PBE0-D3(BJ) gives gaseous AlCl2(hmds) (hmds: bis(trimethylsilyl)amido) a Al-Cl distance (centre to ligand) of 2.090 Å, a Al-N distance (centre to ligand) of 1.769 Å, an intrinsic atomic orbital charge on the central Al of 1.09 e and a Bader charge on the central Al of 2.43 e. ωB97X-D3(BJ) gives an intermediate (IM) formed from Al(CH3)2Cl and SiH2 en route to the insertion product Al(SiH2Cl)(CH3)2 in the gas phase (spin multiplicity 1, containing both the breaking and the forming bonds) a Al-Cl distance (bond that the reaction breaks) of 2.51 Å, a Al-Cl Mayer bond order (bond that the reaction breaks) of 0.40, a Al-Si distance (bond that the reaction forms) of 2.40 Å, a Al-Si Mayer bond order (bond that the reaction forms) of 0.77, a Si-Cl distance (bond that the reaction forms) of 2.20 Å and a Si-Cl Mayer bond order (bond that the reaction forms) of 0.82. ωB97X-D3(BJ) gives the product complex of the vapor-phase ligand redistribution SiCl(CH3)3 + AlH3 → SiH(CH3)3 + AlH2Cl (in the singlet electronic state) a Al-Cl distance (bond that the reaction forms) of 2.13 Å and a Al-Cl Mayer bond order (bond that the reaction forms) of 1.04. ωB97X-D3(BJ) predicts that the product complex of the gas-phase ligand exchange MoCl4 + Al(N(CH3)2)3 → Mo(N(CH3)2)Cl3 + Al(N(CH3)2)2Cl (triplet) has a Al-Cl distance (bond that the reaction forms) of 2.13 Å and a Al-Cl Mayer bond order (bond that the reaction forms) of 1.16. PBE0-D3(BJ) gives gaseous AlCl3(NMe3) a Al-Cl distance (centre to ligand) of 2.118 Å, a Al-N distance (centre to ligand) of 2.004 Å, an intrinsic atomic orbital charge on the central Al of 0.95 e and a Bader charge on the central Al of 2.44 e. PBE0-D3(BJ) gives gaseous AlCl3(PH3) a Al-Cl distance (centre to ligand) of 2.105 Å, a Al-P distance (centre to ligand) of 2.474 Å, an intrinsic atomic orbital charge on the central Al of 0.86 e and a Bader charge on the central Al of 2.40 e. ωB97X-D3(BJ) predicts that the prereaction complex for the ligand exchange MoCl5(g) + AlH(CH3)2(g) → MoHCl4(g) + Al(CH3)2Cl(g) (S = 1/2) has a Al-Cl distance (bond that the reaction forms) of 2.49 Å and a Al-Cl Mayer bond order (bond that the reaction forms) of 0.33. ωB97X-D3(BJ) predicts that an intermediate species in the vapor-phase ligand exchange of CuCl with Al(CH3)3 producing Cu(CH3) and Al(CH3)2Cl (spin multiplicity 1, containing both the breaking and the forming bonds) has a Al-Cl distance (bond that the reaction forms) of 2.38 Å and a Al-Cl Mayer bond order (bond that the reaction forms) of 0.55.